* a free-standing (101) film of 8 cation layers cut from polar orthorhombic (Pca21) Hf0.5Zr0.5O2, polar axis c, Hf and Zr in alternate planes, with 3 × (O replaced by NH) on each face per 37 Å² cell: r2SCAN+rVV10 (remark: not checked against measurements; it may have no barrier to the lower form; only metastable) mean cation Bader charge in cation layer 1 (counted from the polarization's positive face) 2.49 e, mean cation Bader charge in cation layer 2 (counted from the polarization's positive face) 2.60 e, mean cation Bader charge in cation layer 3 (counted from the polarization's positive face) 2.64 e, mean cation Bader charge in cation layer 4 (counted from the polarization's positive face) 2.67 e, mean cation Bader charge in cation layer 5 (counted from the polarization's positive face) 2.67 e, mean cation Bader charge in cation layer 6 (counted from the polarization's positive face) 2.68 e
* m-ZrO2 (110) slab in vacuum (P21/c, 8 cation layers), 39 Å² surface cell, 1 HCl added to each of the top and bottom faces: r2SCAN+rVV10 (remark: not checked against measurements) mean cation Bader charge in cation layer 1 (counted from the surface, mean of both faces) 2.62 e, mean cation Bader charge in cation layer 2 (counted from the surface, mean of both faces) 2.68 e, mean cation Bader charge in cation layer 3 (counted from the surface, mean of both faces) 2.67 e, mean cation Bader charge in cation layer 4 (counted from the surface, mean of both faces) 2.67 e
* a free-standing (001) film of 6 cation layers cut from antipolar orthorhombic (Pbca) HfO2, indexed on a 10.0 × 5.2 × 5.0 Å cell, in-plane lattice relaxed, with areas as cut, bare: r2SCAN+rVV10 (remark: not checked against measurements) mean cation Bader charge in cation layer 1 (counted from the surface, mean of both faces) 2.59 e, mean cation Bader charge in cation layer 2 (counted from the surface, mean of both faces) 2.64 e, mean cation Bader charge in cation layer 3 (counted from the surface, mean of both faces) 2.66 e